With PBEsol, we obtain for wurtzite SiGe [P63mc] (+2.4% biaxial strain in the (0001) plane) an energy difference ΔE with respect to the unstrained lattice of 14.62 meV/atom and a mean in-plane normal stress in the tension-positive convention of 4.361 GPa.
With PBEsol, we obtain for wurtzite AlP (+1% (0001) biaxial strain) an energy difference ΔE with respect to the unstrained lattice of 2.367 meV/atom and a mean in-plane normal stress in the tension-positive convention of 1.841 GPa.
Calculations on monoclinic MgGeP₂O₈ [C2/m, monoclinic] (+2% strain along [001], no Poisson relaxation) with LDA yield an energy difference ΔE with respect to the unstrained lattice of 1.664 meV/atom and a uniaxial stress (tension positive) of 2.556 GPa.
Calculations on Ga4As2BiP [I-4] (-0.8% biaxial strain in the (110) plane) with PBEsol yield an energy difference ΔE with respect to the unstrained lattice of 1.250 meV/atom and a mean in-plane normal stress in the tension-positive convention of -1.073 GPa.
With MS2, we obtain for tetragonal SnZnP₂ [P-4m2, tetragonal] (-1% (001) biaxial strain) an energy difference ΔE with respect to the unstrained lattice of 1.883 meV/atom and a mean in-plane normal stress in the tension-positive convention of -1.118 GPa.
Calculations on orthorhombic Sn₃AgAu₄ [Pmm2, orthorhombic] (+2% uniaxial strain parallel to [001]) with PET-OMat-S (machine-learned potential) yield an energy difference ΔE with respect to the unstrained lattice of 0.634 meV/atom and a uniaxial stress (tension positive) of 0.414 GPa.
Calculations on HP-Bi₂O₃ [P31c, trigonal] (ε_biax = +1.6% in the (0001) plane, all other strains zero) with PBEsol yield an energy difference ΔE with respect to the unstrained lattice of 2.912 meV/atom and a mean in-plane normal stress in the tension-positive convention of 1.778 GPa.
With SevenNet-l3i5+D3(BJ) (machine-learned potential), we obtain for orthorhombic Sc₄Se₃SCl₄ [Fmm2, orthorhombic] (+1% (001) biaxial strain) an energy difference ΔE with respect to the unstrained lattice of 1.724 meV/atom and a mean in-plane normal stress in the tension-positive convention of 1.142 GPa.
With TM, we obtain for orthorhombic AuRb₂Cl [Cmcm, orthorhombic] (-1.2% uniaxial strain parallel to [010]) an energy difference ΔE with respect to the unstrained lattice of 0.490 meV/atom and a uniaxial stress (tension positive) of -0.342 GPa.
With MS1, we obtain for B3 MgSe (-1.5% (110) biaxial strain) an energy difference ΔE with respect to the unstrained lattice of 3.206 meV/atom and a mean in-plane normal stress in the tension-positive convention of -1.258 GPa.
Calculations on beta-cristobalite SiO₂ [I-42d, tetragonal] (+4.5% (100) biaxial strain) with non-SCC DFTB (tight binding) yield an energy difference ΔE with respect to the unstrained lattice of 21.36 meV/atom and a mean in-plane normal stress in the tension-positive convention of 5.187 GPa.
With r2SCAN, we obtain for monoclinic ZnBe₃SeTe₃ [Pm, monoclinic] (+1% (100) biaxial strain) an energy difference ΔE with respect to the unstrained lattice of 1.928 meV/atom and a mean in-plane normal stress in the tension-positive convention of 1.334 GPa.
Calculations on LaFClI [R3m] (-0.75% biaxial strain in the (0001) plane) with PBEsol+D3 yield an energy difference ΔE with respect to the unstrained lattice of 1.226 meV/atom and a mean in-plane normal stress in the tension-positive convention of -1.042 GPa.
With BLYP, we obtain for YAl3O6 [R3] (+0.75% uniaxial strain along [0001]) an energy difference ΔE with respect to the unstrained lattice of 0.423 meV/atom and a uniaxial stress (tension positive) of 1.890 GPa.
Calculations on ZnGeO₃ ilmenite (-1.5% (11-20) biaxial strain) with PBEsol yield an energy difference ΔE with respect to the unstrained lattice of 4.553 meV/atom and a mean in-plane normal stress in the tension-positive convention of -5.017 GPa.
With PBEsol, we obtain for trigonal AlAgSe₂ [P3m1, trigonal] (-0.5% (0001) biaxial strain) an energy difference ΔE with respect to the unstrained lattice of 0.425 meV/atom and a mean in-plane normal stress in the tension-positive convention of -0.626 GPa.
Calculations on cubic Mg₂Si [Fm-3m, cubic] (-2% (111) biaxial strain) with AM05 yield an energy difference ΔE with respect to the unstrained lattice of 7.559 meV/atom and a mean in-plane normal stress in the tension-positive convention of -2.873 GPa.
Calculations on MgCd2HgS4 [I-42m] (+1% biaxial strain in the (001) plane, other dimensions held) with PET-OMat-S (machine-learned potential) yield an energy difference ΔE with respect to the unstrained lattice of 1.743 meV/atom and a mean in-plane normal stress in the tension-positive convention of 1.070 GPa.
With HSE06, we obtain for rhombohedral GaIn₄P₂Sb₃ [R3m, rhombohedral] (-2% (0001) biaxial strain) an energy difference ΔE with respect to the unstrained lattice of 8.862 meV/atom and a mean in-plane normal stress in the tension-positive convention of -2.439 GPa.
With r2SCAN, we obtain for chalcopyrite BeSiN₂ (+2% (110) biaxial strain) an energy difference ΔE with respect to the unstrained lattice of 11.45 meV/atom and a mean in-plane normal stress in the tension-positive convention of 11.00 GPa.
With PBEsol, we obtain for tetragonal ZnBeS₂ [P-4m2, tetragonal] (-3% (001) biaxial strain) an energy difference ΔE with respect to the unstrained lattice of 13.05 meV/atom and a mean in-plane normal stress in the tension-positive convention of -4.136 GPa.
Calculations on trigonal AlGa₅P₄As₂ [P3m1, trigonal] (+2% uniaxial strain parallel to [11-20]) with PET-OMat-S (machine-learned potential) yield an energy difference ΔE with respect to the unstrained lattice of 2.727 meV/atom and a uniaxial stress (tension positive) of 1.936 GPa.
With LDA, we obtain for trigonal Cd₄Mg₂S₃Se₃ [P3m1, trigonal] (+1% (0001) biaxial strain) an energy difference ΔE with respect to the unstrained lattice of 1.545 meV/atom and a mean in-plane normal stress in the tension-positive convention of 0.891 GPa.
Calculations on open-framework Si (Si24) [Cmcm] (+1.6% uniaxial strain along [010]) with GFN1-xTB (tight binding) yield an energy difference ΔE with respect to the unstrained lattice of 2.376 meV/atom and a uniaxial stress (tension positive) of 2.000 GPa.